Formula; Symmetry; Case; Theory; Remark; Result
HfZrCN; R3m, rhombohedral; -1.2% biaxial strain in the (10-10) plane; GGA-PBEsol; -; "c-axis length 15.70 Å; theoretical density 10.37 g/cm3; average nearest-neighbor distance ⟨dNN⟩ 2.264 Å; shortest N nearest-neighbour distance 2.260 Å; first-shell N bond distance (max.) 2.316 Å; strain component in the direction normal to (10-10) 0.691 %"
Cr3Si-type Nb3Si; -; at 4 GPa; r²SCAN; -; density of states within about 0.2 eV of the Fermi energy 1.225 states/eV per atom
InAlN2; P3m1, trigonal; -; PET-OMat-S (machine-learned potential); -; formation energy from the elements -0.59 eV/atom
V6PN2; P-31c, trigonal; -; MS2; -; density of states within about 0.4 eV of the Fermi energy 0.666 states/eV per atom
Ti2CdPb; P4/mmm, tetragonal; -; GGA-PBE; -; atomic volume 19.7 Å³/atom
ZrSi4C5; P3m1; -; GGA-PBEsol; without LO-TO splitting; highest Γ-point phonon frequency 905 1/cm
SiSn; C2/c, monoclinic; -; r²SCAN; -; atomic volume 26.8 Å³/atom
Pb2ZrSnO6; R3m; -1.6% biaxial strain in the (0001) plane; DFT-LDA; doubtful; energy relative to the unstrained structure 6.730 meV per atom